Computed values

AuCu3-type LaBi3 / r2SCAN+D3(BJ) / calculated energy band gap 0.00 eV